DFT results

Crystal & Symmetry & Method & Remark & ω$_{max}$(Γ) [1/cm] \\
\hline
YBiSSe$_2$ & R3m, rhombohedral & LDA & without LO-TO splitting & 260 \\